Calculated properties

ordered Hf0.5Zr0.5PtS3Se [Cm] by revTPSS (remark: doubtful: it includes the strain energy of another functional's geometry) → energy of mixing from ZrPtS3Se and HfPtS3Se in the P3m1 structure 0.209 meV/atom